Calculated properties

tetragonal FH2Na3 (space group I4/mmm)
functional: r2SCAN
remark: without LO-TO splitting
highest zone-center phonon: 921 cm-1

YZr3Al8 (space group R3m)
functional: PBEsol
remark: without LO-TO splitting
highest zone-center phonon: 464 cm-1

trigonal C3MoSiTi (space group P3m1)
functional: r2SCAN
remark: without LO-TO splitting
highest zone-center phonon: 776 cm-1

tetragonal B2Ir2NSr (space group I4/mmm), pressure: 5 GPa
functional: PET-OMat-S (machine-learned potential)
remark: without LO-TO splitting
highest zone-center phonon: 1183 cm-1